DFT results

At the r²SCAN+rVV10 level, C28H34 (P-1) shows an energy above the ground-state hull of 93 meV/atom, a cohesion energy of 4.85 eV per atom and a density of 1.18 g/cc.
According to r²SCAN+rVV10, C16H13Cl (P-1) has an energy above the ground-state hull of 208 meV/atom, a cohesion energy of 5.13 eV per atom and a density of 1.37 g/cc.